Task: estimate the HSE06 result for Hf on Y's site next to Zr on Y's site in cubic Y2O3 in Ia-3 (charge +1, spin 1/2, on the Y site with 6 O at a mean 2.28 Å and the Y site with 6 O at a mean 2.28 Å, about C1 symmetry, nucleus: Zr with 6 O at 2.11 to 2.26 Å, part of the defect and with the most spin) (remark: hardly checked against measurements for such a metal; the orbital term is left out, and may be large; the isotropic part lacks core polarization).
Answer: anisotropic component (A∥ − A_iso)/2 of the ⁹¹Zr hyperfine tensor -11.2 MHz

Q: What does HISS give for an interstitial C atom close to the interface between SiO2 and 4H-SiC(1-100) (5.1 Å into the amorphous SiO2 from interface 2, bonded to 1 O + 1 Si at charge +2, bonded to 1 O + 2 Si at charge -2, Fermi level at the VBM of 4H-SiC, against graphite) (remark: one site in one model; includes a wider rearrangement of the stack; the defect moves or rebonds away from this site; not converged with the cell's size; not checked against measurements)?
A: The E^f (q = +2) is 1.31 eV.

Task: estimate the DD-r²SCAN result for substitutional zinc on the gallium site neighboring the arsenic vacancy in gallium monoarsenide (GaAs) (in its lowest form at each charge).
Answer: ε(2+/0) − Ev 0.25 eV, pressure derivative of the (+2/0) level position above the valence-band maximum -92 meV/GPa and pressure coefficient of the (+2/0) transition level relative to the conduction band, as depth below the CBM 206 meV/GPa

Task: estimate the detailed balance with unit sticking on optB88-vdW//rev-vdW-DF2 result for Al(CH3)Cl2 on Al-terminated Ni2Al3(10-11) (remark: the same calculation in rev-vdW-DF2 missed its lab check on binding energies).
Answer: log10 k_des(200 °C) in s⁻¹ -8.3, log10 k_des(300 °C) in s⁻¹ -3.9 and log10 k_des(400 °C) in s⁻¹ -0.9

Q: What does r2SCAN give for hafnium diffusion via vacancies in OsAl in Pm-3m (on Al's site, paired with a vacancy of Al) (remark: in the lowest pair an atom of Os has filled the Al vacancy and left its own site empty)?
A: The net atomic charge of Hf from Bader analysis, lowest-energy state is 1.67 e, the Hf magnetic moment in the lowest-energy configuration is 0 μB, the relaxation volume Ω_rel of the lowest-energy state is 6.2 Å^3, the shortest Hf-Os distance in the lowest-energy state is 2.67 angstrom and the shortest Hf-Al distance in the lowest-energy state is 2.94 angstrom.

Q: What does PBE0-D4//rev-vdW-DF2 give for solid C9H18N3O6Sb (SMILES CN(C)C(=O)[O][Sb]([O]C(=O)N(C)C)[O]C(=O)N(C)C) (molecular crystal, space group P21/c, 4 formula units per primitive cell) (remark: the same calculation in rev-vdW-DF2 missed its lab check on differences between like compounds; melting and decomposition are ignored)?
A: The log₁₀(P_sat/Pa) at 25 °C is -4.1, the log₁₀(P_sat/Pa) at 125 °C is 1.6, the log₁₀(P_sat/Pa) at 175 °C is 3.5, the log₁₀(P_sat/Pa) at 225 °C is 4.9 and the T_subl at p_sat = 1 Torr is 411 K.

Task: estimate the r²SCAN+rVV10 result for the band of the bend of CH bonded to two C and two Mo (mixed with the bend of CH bonded to two C and Mo; skeletal bend at CH bonded to two C and two Mo; the highest in wavenumber of 3 such; one mode per cell) at the reacting site after the step aniline → NHPh* + H* (aniline dissociates at a bond to H) on bare (110)-oriented Mo (1.1 nm² cell) (remark: such values missed their lab check in r2SCAN+rVV10; the product may have lower forms).
Answer: harmonic vibrational wavenumber ν̃ 996 cm^-1

Task: estimate the r²SCAN with HSE06 band edges result for Nb on Pb's site in tetragonal PbTiO3 in P4mm (remark: a lower state may be missing; a further charge may be stable).
Answer: lowest stable defect charge state 1 e

Q: What does HSE06 give for substitutional niobium on the silicon site in zinc-blende SiGe in F-43m (an ordered alloy, in its lowest form at each charge) (remark: not checked against measurements)?
A: The change in defect formation energy at -1.5% volumetric strain under hydrostatic deformation, charge state 0 is 88 meV, the change in defect formation energy at +1.5% volumetric strain under hydrostatic deformation, charge state 0 is -86 meV, the change in defect formation energy at -2% biaxial strain in the (001) plane, most favorable orientation, charge state 0 is 53 meV, the change in defect formation energy at +2% biaxial strain in the (001) plane, most favorable orientation, charge state 0 is -208 meV, the formation enthalpy change of the defect in charge state 0 with uniaxial loading along [110] to -1% strain, preferred orientation is 13 meV and the formation enthalpy change of the defect in charge state 0 with uniaxial loading along [110] to +1% strain, preferred orientation is -48 meV.

Task: estimate the DD-PBE0 on HSE06 geometries result for substitutional calcium on the silicon site in 4H-carborundum in P63mc (4H polytype, charge 0, spin 1, on the quasi-cubic site of Si, about Cs symmetry, nucleus: C with 3 Si at 1.81 to 1.82 Å and 1 Ca at 2.23 Å, 3.72 Å from the atom with the most spin).
Answer: carbon-13 contact hyperfine coupling 7.44 MHz, ¹³C anisotropic hyperfine parameter b (A∥ = a + 2b) 9.74 MHz and N↑ − N↓ in the atom's Voronoi cell 0.195 electrons

Q: What does r²SCAN with HSE06 band edges give for substitutional yttrium on the bismuth site in Aurivillius-phase strontium bismuth tantalum oxide in Cmc21 (remark: the carriers may be the host's own; a charge may not be stable; less sure for a partly filled d or f shell; the host's gap is unsure; the carriers probably lie mostly on the host's atoms)?
A: The ε(4+/0) − Ev is 0.83 eV and the Ec − ε(4+/0) is 2.93 eV.

Task: estimate the RPBE//r²SCAN+rVV10 result for the ligand transfer F* + HI → I* + HF, which hands I to a top Al atom (originally bonded to 2 O and 2 F) on (0001) surface of fluorinated α-Al2O3, 10.2 F atoms/nm² (1.37 nm² cell) (remark: not checked against measurements; the starting site has a lower form).
Answer: ΔE_ads before reaction (negative if bound) 0.25 eV, reaction energy from the separated reactants to the separated products 0.38 eV, ΔE from separated reactants to adsorbed products, prior to desorption 0.63 eV and desorption energy (E_des) of the gas-phase product -0.25 eV

Task: estimate the LDA on r²SCAN+rVV10 geometries result for a substrate-free Hf0.5Zr0.5O2 film with a thickness of 5 cation layers, cut parallel to the (111) plane of the polar Pca21 crystal (polar axis c, Hf and Zr in alternate planes, with 2 × (O replaced by NH) on each face per 45 Å² cell) (remark: not checked against measurements; sensitive to the arrangement of H).
Answer: vacuum level (VL) offset of the +P face with respect to the −P face -1.24 eV

Q: What does PBEsol on HSE06 geometries give for an O vacancy (charge 0; 0.8 Å into the monoclinic HfO2 from the interface; nearest its centre are Hf at 1.7 Å, Hf at 1.8 Å and O at 2.5 Å) in a stack of m-HfO2(001) on a-SiO2 (remark: atoms' shifts narrowly missed their lab check; one small model of the interface)?
A: The defect-induced initial-state O 1s core-level shift for one atom 3.0 Å from the defect center is 0.07 eV, the defect-induced chemical shift of the oxygen 1s binding energy (initial state, one atom, 3rd highest value among 3 environments at 3.1 Å from the defect centre) is -0.01 eV, the defect-induced ΔEB(O 1s) (initial state, one atom 3.1 Å from the defect center, 2nd highest of 3 distinct values there) is 0.05 eV, the defect-induced O 1s BE shift without final-state effects (one atom 3.1 Å from the defect center, maximum signed value of the 3 site types there) is 0.11 eV, the defect-induced initial-state Hf 4f core-level shift for one atom 3.5 Å from the defect center is -0.02 eV and the defect-induced initial-state O 1s core-level shift for one atom 3.6 Å from the defect center is -0.09 eV.

Q: What does transition-state theory on RPBE//r²SCAN+rVV10 give for the reaction Si4H10(g) → Si2H5* + Si2H5* (dissociative adsorption; the two halves go to the two atoms of one dimer) at whichever two nearby dimer atoms give the lowest path (bare Si and bare Si) on bare Si(001)-2×1 surface (2.36 nm² cell) (remark: r2SCAN+rVV10 missed its lab check on barriers)?
A: The log10 r (r in s⁻¹ per free site), from the gas phase at 1 Torr and 400 °C is -6.1, the log10 r (r in s⁻¹ per free site), from the gas phase at 1 Torr and 600 °C is -4.9, the log10 r (r in s⁻¹ per free site), from the gas phase at 1 Torr and 800 °C is -4.1 and the log10 r (r in s⁻¹ per free site), from the gas phase at 1 Torr and 1000 °C is -3.5.

Q: What does B2GP-PLYP-D3(BJ)//ωB97X-D3(BJ) give for gaseous Ni(CO)3 (name: tricarbonylnickel) (remark: this method's mean absolute error is over its lab check's limit; spin-contaminated)?
A: The adiabatic electron affinity Eea is 0.88 eV.

Task: estimate the r²SCAN+rVV10 result for one Nb atom on free-standing monolayer h-BN with a Stone-Wales defect (where it lands from below) (remark: this method missed its lab check; the atom heals the defect).
Answer: vertical displacement from the sheet midplane, upward positive -1.79 angstrom

Task: estimate the LAK with a full core hole on r²SCAN geometries result for an O atom (neighbours Ga at 1.85 Å (which has 4 O), Ga at 1.99 Å (5 O), In at 2.23 Å (6 O), In at 2.47 Å (5 O); 3.33 Å from the defect) at an O vacancy (charge +2; the missing O was bonded to 2 Ga and 1 Zn; nearest metals Zn at 2.3 Å, Ga at 2.5 Å, Ga at 2.7 Å, In at 3.3 Å and Ga at 3.8 Å) in low-density non-crystalline InGaZnO4 (mass density 5.24 g/cm³) (1 eV broadening, energy scale calibrated to ZnO's measured peak) (remark: such values missed their lab check; a learned potential made the glass; includes a lasting rearrangement of the glass).
Answer: energy position of peak 5 of 5 in the O K-edge X-ray absorption near-edge structure 541.3 eV

Q: What does RPBE at r²SCAN's lattice give for substitutional boron on the magnesium site in magnesium monoxide (MgO) (charge +1, C3v symmetry, local vibrational mode: the 3rd highest of 3) (remark: its lab check passed, but had no case like this)?
A: The ω_harm is 721 cm^-1.

Task: estimate the B3LYP-D4/C-PCM result for the third transition state in the aqueous cleavage of the Si-N bond of Si(CH3)2(NH2)-NHSiH3 (a cluster model of SiCN) by HF with H3PO4 (3 further explicit waters, etchant at 1 mol/L, its parts already together, associative path; at this point: Si-N breaks) (remark: the vibrations don't confirm a saddle).
Answer: length of the Si–N bond to the leaving group 2.634 angstrom

Task: estimate the HSE06 ΔSCF on r²SCAN geometries result for substitutional magnesium on the indium site neighboring a phosphorus-on-indium antisite in indium monophosphide (InP) (charge +1, atom: Mg with 4 P at 2.48 to 2.63 Å, part of the defect) (remark: such values missed their lab check, which had only other elements; one k-point can split like atoms by about 0.3 eV; the frozen core may make Mg's shifts 10 to 20% too large).
Answer: Mg 2p core-level shift with respect to Mg_In in the -1 charge state 0.70 eV

Q: What does CCSD(T)//ωB97X-D3(BJ) give for the gas-phase dissociative electron attachment e⁻ + GaMe2(nBu) → GaMe2 + nBu⁻ (remark: not checked against measurements)?
A: The thermodynamic energy threshold E_thr at 0 K is 3.13 eV.

Task: estimate the HISS result for a regular Si-N bond near the interface of Si3N4 on Si(001) (0.5 Å into the Si from interface 1, total charge 0, reaction: among the atoms of Si-N + HF, a step that breaks F-H and forms Si-F and N-H) (remark: one path at one site in one model; not checked against measurements).
Answer: energy change of the reaction (products minus reactants) -0.15 eV

Task: estimate the r²SCAN+rVV10 result for the reaction Si-O + HCl → Si-Cl + H-O of one molecule with one Si-O bond in densified amorphous SiO2 (at one 1.63 Å bond picked as typical, with the attacked Si bonded to 4 O, and the leaving O to 2 Si at an angle of 124° to the bond, at the transition state) (remark: the glass is a bond-switching model; the attacked bond doesn't fully break).
Answer: imaginary-mode wavenumber with the rest of the host held rigid 128 cm^-1, leaving-group distance d(Si–O_lg) at the attacked Si 1.79 angstrom, distance from the molecule-derived Cl to the attacked Si site 2.63 angstrom, distance between the Cl of the molecule and the transferred H 1.66 angstrom and distance between the leaving O and the transferred H 1.07 angstrom